Simulation summary

silver tin lead oxide Ag5SnPbO6 (space group P312, No. 149) by LDA → average DOS within approximately ±0.4 eV of the Fermi level 0.124 states/eV per atom
In3Al3N5P (space group P3m1), +0.8% biaxial strain in the (0001) plane by GGA-PBEsol → average DOS within approximately ±0.4 eV of the Fermi level 0.142 states/eV per atom, average in-plane stress (σxx + σyy)/2 (tensile > 0) 0.855 GPa
palladium platinum cobalt oxide PdPt2Co3O6 (space group C2/m, No. 12), at 4 GPa by LDA → average DOS within approximately ±0.4 eV of the Fermi level 0.307 states/eV per atom
Chevrel-phase Mo6TlSe8 by r²SCAN → average DOS within approximately ±0.4 eV of the Fermi level 0.451 states/eV per atom
Sn8C7Ge (space group P3m1, No. 156) by revPBE (remark: doubtful) → average DOS within approximately ±0.4 eV of the Fermi level 0.147 states/eV per atom
Fe2ScIn3S8 (space group R-3m), +1.5% biaxial strain in the (0001) plane by RPBE → average DOS within approximately ±0.4 eV of the Fermi level 0.374 states/eV per atom, near-EF spin polarization -98.95 %, maximum site-projected spin moment 3.213 μ_B
HfWO4 (space group Pmmm) by GGA-PBE → average DOS within approximately ±0.4 eV of the Fermi level 0.487 states/eV per atom
Hf3Nb5N8 (space group Fmm2) by LDA (remark: doubtful: the average over energy may be far from the value at the Fermi level itself, and can even change the other way) → average DOS within approximately ±0.4 eV of the Fermi level 0.333 states/eV per atom